Simulation summary

Crystal  Space group  Case  Theory  Workfunction [eV]
hR24-tungsten triboride(10-10) surface  No. 166  thickness t = 4.5 Å  HSE  5.40
MnAuCuAl  F-43m  (110) surface, 8.6 Å film  LDA  4.68
SrCuCrAs2(100) surface  No. 119  thickness t = 6.0 Å  WC  3.35
PdFeTe2(10-10) surface  No. 164  thickness t = 10.3 Å  GGA-PBEsol  4.72